fcc Cu Σ11 (113)[1-10] symmetric tilt grain boundary containing Nb solute, most stable solute configuration, Γ = 1/0.85 atoms/nm²
functional: r2SCAN
shortest Nb-Cu distance from the solute: 2.59 angstrom
Bader partial charge of the Nb impurity atom: 1.13 e
Hirshfeld spin moment of the Nb solute: 0.00 μ_B
Voronoi cell volume of the Nb solute: 13.1 Å^3